Simulation summary

Ru3LuB2 (space group P6/mmm) by HSE06 hybrid DFT (remark: not checked against measurements; the lattice has imaginary phonons at 295 K in one or more functionals; this method has a lower state, which isn't used) -> Fermi surface area summed over both spins 29.6 Å⁻², mean Fermi velocity 5.02 ×10⁵ m/s, density of states at the Fermi level 0.593 states/(eV atom)
hydroxylated monoclinic ZrO2(-111), with 4.5 bridging OH per nm², bis(ethylcyclopentadienyl)ruthenium adsorbed on a full inhibitor layer of bis(dimethylamino)dimethylsilane (bound by SiMe2(NMe2)2 + H* → SiC4H12N* + C2H7N; 2.3 per nm²), 1.33 nm² cell by r2SCAN+rVV10 (remark: not checked against measurements; the reference layer relaxed to a lower form) -> molecular adsorption energy (negative if bound) -0.58 eV
reaction Rh(acac)(CO)2* + O* → Rh(CO)2* + CH3C(O)2CHC(CH3)O* on Rh(111) precovered with 7.6 O per nm², 1.57 nm² cell, acac: acetylacetonate by optB88-vdW//rev-vdW-DF2 (remark: the same calculation in rev-vdW-DF2 missed its lab check on clean surfaces' barriers; the layer rearranges into a higher form than its reference, and a lower one may exist; the search may have missed a lower arrangement of the layer; the barrier may be too low, as DFT didn't follow the whole path; DFT didn't follow the whole path) -> activation barrier from the separately adsorbed reactants 2.08 eV
W-site-doped 2H-WSe2 (P63/mmc) with an atomic ratio V/(W + V) of 3.12% (5.0×10²⁰ cm⁻³), ordered uncharged dopants in a bulk layered crystal, r2SCAN+rVV10-optimized lattice of the undoped material, spin-orbit effects ignored by LAK on r2SCAN+rVV10 geometries (remark: the same calculation in HSE06 missed its lab check) -> calculated change in the band gap on doping (between the host-like band edges) -0.047 eV